First-principles data

When a Fe-for-Ni substitution (Fe_{Ni}) in CoNiSi4 (P4/mmm) (site fraction 1/4) is calculated with AM05 (remark: doubtful: it includes the strain energy of another functional's geometry), the substitution energy is 0.20 eV.
When a neutral In interstitial in In2GaAlO6 (P-6m2) (30-atom cell) is calculated with DFT-PBE, the largest shift of a host atom is 2.338 Å.
When AlGaO3 (Cm) is calculated with DFT (LDA) (remark: doubtful: it includes the strain energy of another functional's geometry), the energy of formation is -2.73 eV/atom.
When a two-dimensional (2D) nanosheet of GeSb2SeTe3 (R3m) (1L) is calculated with DFT-PBE (remark: doubtful), the ionization energy is 4.33 eV.
When the Sr2TiSnO6(100) surface (I4/m) (11.3-Å-thick slab) is calculated with SevenNet-l3i5 (machine-learned potential), the surface energy is 0.98 J/m2.
When a neutral vacant Pb site (Va_{Pb}) (site 3 of 3) in Pb3ZrTi2O9 (P4mm) (supercell size: 30 atoms) is calculated with DFT (LDA), the calculated widest gap near the Fermi level is 1.587 eV and the calculated gap between filled and empty levels is 0.000 eV.
When the (100) surface of CaBe2Ge2 (P4/nmm) (7.9 Å film) is calculated with RPBE+D3 (remark: doubtful), the density of states within about 0.2 eV of the Fermi level is 0.266 states/eV per atom.
When the K2AgTaS4(010) surface (Fddd) (13.5-Å-thick slab) is calculated with DFT (LDA) (remark: doubtful: it includes the strain energy of another functional's geometry), the surface energy is 0.25 J/m2.